First-principles data

formula, case, theory, remark, ΔRA relative to the clean boundary [fΩ m²], resistance-area product [fΩ m²], mean electron reflection probability [%], Landauer conductance per unit area [×10¹⁵ S/m²]
Zn at the Σ9 (114)[1-10] symmetric tilt grain boundary in bcc W, "substituted for W, areal solute concentration 2.35 atoms/nm²", r²SCAN + Landauer transport, this method missed its lab check on pure metals' clean boundaries; may not be converged, -0.020, 1.30, 53.1, 0.4074
CsCl-type RuAl Σ3 (111)[1-10] symmetric tilt boundary with Zn replacing Ru, boundary loaded with 6.49 solute atoms per nm², LAK + Landauer transport, the same calculation in r2SCAN missed its lab check on pure metals' clean boundaries; may not be converged, 0.72, 2.25, 75.7, 0.3368